{"formula": "hexagonal La2O3", "sg": "P-3m1", "case": "Hf on La's site next to a vacancy of La, charge +1, spin 1/2, about C1 symmetry, nucleus: La with 7 O at 2.28 to 2.80 Å, 4.0 Å from the atom with the most spin", "xc": "PBEsol on HSE06 geometries", "remark": "a lower, rearranged state exists; the isotropic part lacks core polarization", "isotropic ¹³⁹La hyperfine coupling a [MHz]": -5.10, "axial ¹³⁹La hyperfine coupling b (A∥ = a + 2b) [MHz]": 0.96}